ZrCuSiP [P4/nmm], (100) surface, 7.1 Å film by DFT (PBEsol) -> mean distance to the nearest neighbour 2.418 Å, distance between the film's outermost nuclei 5.609 Å, shortest distance between two atoms 2.262 Å
Bi₆Sb₂SeS₁₁, two-dimensional (2D) nanosheet by r2SCAN meta-GGA (remark: doubtful: the k-points may have missed a band edge, or a crossing of bands) -> calculated band gap 1.2 eV
ZrTi3O8 [P2/m], neutral O vacancy (site 2 of 4), 48-atom cell by WC -> calculated widest gap near the Fermi level 2.046 eV, calculated gap between filled and empty levels 0.000 eV
VCr₂Se₂Te₄ [C2/m], two-dimensional (2D) nanosheet, 2 layers by rVV10 -> work function 5.2 eV